With PBEsol on HSE06 geometries, we obtain for interstitial C (C_i) in Si (charge +1, spin 1/2, about C2v symmetry, nucleus: Si with 4 Si at 2.34 to 2.36 Å, 5.32 Å from the atom with the most spin, mean of 4 alike) (remark: another electronic state than HSE06's; the isotropic part lacks core polarization) an isotropic part of the ²⁹Si hyperfine tensor of -4.00 MHz and a ²⁹Si anisotropic HFCC A_aniso (A∥ = A_iso + 2A_aniso) of -1.11 MHz.